{"compound": "cubic V4GaS8", "system": "+2.4% uniaxial strain parallel to [001]", "method": "DFT (PBE)", "magnetic moment per atom [μB per atom]": 0.38, "lab value": "unstrained V4GaS8 (F-43m): saturation moment per atom 0.062 μB"}
{"compound": "AlAg", "space_group": "R-3m", "method": "DFT (PBEsol)", "atomic volume [Å^3/atom]": 16.2}
{"compound": "SnSi2CGe2", "space_group": "P3m1", "system": "-3% uniaxial strain parallel to [0001]", "method": "WC", "remark": "doubtful", "N(E) within ~0.4 eV of E_F [states/eV per atom]": 0.118}
{"compound": "NbW2Mo3", "space_group": "Cmm2", "system": "+1.5% (010) biaxial strain", "method": "r2SCAN meta-GGA", "N(E) within ~0.2 eV of E_F [states/eV per atom]": 0.474, "E_strain [meV/atom]": 9.611, "mean in-plane stress (negative in compression) [GPa]": 6.316}
{"compound": "RuCoNiGe6", "space_group": "P3m1", "method": "DFT (PBEsol)", "ΔE_f [eV/atom]": -0.18}
{"compound": "ordered Ge0.25Si0.75O2", "space_group": "Cmmm", "system": "-1.6% (001) biaxial strain", "method": "TPSS", "CBM effective mass [m0]": 0.42}
{"compound": "CdZn5O6", "space_group": "P3m1", "method": "DFT (PBE)", "ΔE_f [eV/atom]": -1.34}
{"compound": "In3Ga2AlN6", "space_group": "P3m1", "method": "WC", "remark": "doubtful: it includes the strain energy of another functional's geometry", "ΔE_f [eV/atom]": -0.49}
{"compound": "NaYMn6O8", "space_group": "R3", "method": "PBE+U", "ΔE_f [eV/atom]": -2.03}
{"compound": "In2TeSe", "system": "sheet", "method": "r2SCAN meta-GGA", "reciprocal of the direction-averaged inverse hole effective mass [m0]": 0.767}
{"compound": "HfZrO4", "space_group": "Pc", "method": "HSE06@PBE", "theoretical E_gap [eV]": 5.95}
{"compound": "Ba4BiSb", "space_group": "I4mm", "system": "-2.4% (001) biaxial strain", "method": "DFT (PBE)", "N(E) within ~0.2 eV of E_F [states/eV per atom]": 0.662, "E_strain [meV/atom]": 6.739, "mean in-plane stress (negative in compression) [GPa]": -1.017}